Calculated properties

Calculations on an ordered monolayer of the carboxylic acid C7H5F9O2 (R-COOH → RCOO* + ½ H2, R = 1H,1H,2H,2H-perfluorohexyl) on bare W(110) (2.83 molecules per nm², 1 per cell) with rev-vdW-DF2 (remark: not checked against measurements) yield a work function of the uncoated surface of 5.11 eV.
Calculations on an ordered monolayer of the alkyne C14H26 (R-C≡CH → RCC* + ½ H2, R = dodecyl) on bare RuAl(110) surface (5.32 molecules/nm², 2 per cell) with optB88-vdW on rev-vdW-DF2 geometries (remark: not checked against measurements; r2SCAN+rVV10's magnetism here may be an artefact; noisy by about 0.05 eV) yield a work function of the uncoated surface of 4.91 eV.
Calculations on an ordered monolayer of the thiol C6HF5S (R-SH → RS* + ½ H2, R = pentafluorophenyl) on bare Al(111) surface (2.9 molecules/nm², 1 per cell) with rev-vdW-DF2 (remark: not checked against measurements) yield a work function of the uncoated surface of 4.22 eV.
With optB88-vdW on rev-vdW-DF2 geometries, we obtain for an ordered monolayer of the carboxylic acid C8H8O2 (R-COOH → RCOO* + ½ H2, R = benzyl) on bare Ta(110) (3.72 molecules per nm², 2 per cell) (remark: not checked against measurements; noisy by about 0.05 eV) a work function of the uncoated surface of 4.99 eV.
Calculations on an ordered monolayer of the thiol C18H38S (R-SH → RS* + ½ H2, R = octadecyl) on bare Cu(110) surface (4.46 molecules/nm², 2 per cell) with optB88-vdW on rev-vdW-DF2 geometries (remark: not checked against measurements; noisy by about 0.05 eV) yield a work function of the uncoated surface of 4.74 eV.
With optB88-vdW on rev-vdW-DF2 geometries, we obtain for an ordered monolayer of the thiol C7H8S (R-SH → RS* + ½ H2, R = benzyl) on bare Mo(110) surface (4.77 molecules/nm², 2 per cell) (remark: not checked against measurements; noisy by about 0.05 eV) a work function of the uncoated surface of 4.84 eV.
Calculations on an ordered monolayer of the carboxylic acid C5H10O2 (R-COOH → RCOO* + ½ H2, R = butyl) on bare TiC(100) surface (5.36 molecules/nm², 1 per cell) with optB88-vdW on rev-vdW-DF2 geometries (remark: not checked against measurements; noisy by about 0.05 eV) yield a work function of the uncoated surface of 4.69 eV.
With BEEF-vdW on rev-vdW-DF2 geometries, we obtain for an ordered monolayer of the thiol C18H38S (R-SH → RS* + ½ H2, R = octadecyl) on clean θ-TaN(0001) slab terminated in Ta (5.38 molecules/nm², 2 per cell) (remark: not checked against measurements) a work function of the uncoated surface of 5.25 eV.
Calculations on an ordered monolayer of the carboxylic acid C3H6O2 (R-COOH → RCOO* + ½ H2, R = ethyl) on bare Ir(111) surface (3.93 molecules/nm², 1 per cell) with optB88-vdW on rev-vdW-DF2 geometries (remark: not checked against measurements; noisy by about 0.05 eV) yield a work function of the uncoated surface of 5.77 eV.
Calculations on an ordered monolayer of the amine C10H6F17N (R-NH2 → RNH2*, R = 1H,1H,2H,2H-perfluorodecyl) on bare CoSi2(111), ending in a Si-Co-Si trilayer (2.73 molecules/nm², 1 per cell) with optB88-vdW on rev-vdW-DF2 geometries (remark: not checked against measurements; noisy by about 0.05 eV) yield a work function of the uncoated surface of 5.31 eV.
Calculations on an ordered monolayer of the phosphonic acid C11H26NO3P (R-PO(OH)2 → RPO3H* + ½ H2, R = 11-aminoundecyl) on bare Ag(111) surface (3.47 molecules/nm², 1 per cell) with optB88-vdW on rev-vdW-DF2 geometries (remark: not checked against measurements; noisy by about 0.05 eV) yield a work function of the uncoated surface of 4.82 eV.
Calculations on an ordered monolayer of the phosphonic acid C12H27O3P (R-PO(OH)2 → RPO3H* + H*, R = dodecyl, H* on a surface anion) on bare RuO₂(110) surface (5.1 molecules/nm², 2 per cell) with optB88-vdW on rev-vdW-DF2 geometries (remark: not checked against measurements; r2SCAN+rVV10's magnetism here may be an artefact; noisy by about 0.05 eV) yield a work function of the uncoated surface of 5.75 eV.